Compound; Symmetry; System; Method; Remark; Direction-averaged hole mass m_h (harmonic mean) [m0]
LaYAl2O6; R32, No. 155; uniaxial [11-20] strain of +3.6%, laterally clamped; vdW-DF-cx; doubtful: the cells may differ in a second way, such as a distortion that only some of them made, so their differences needn't come from the stated change; 1.058
YLuO3; P3m1, No. 156; ε_biax = -3% in the (0001) plane, all other strains zero; SCAN; -; 0.950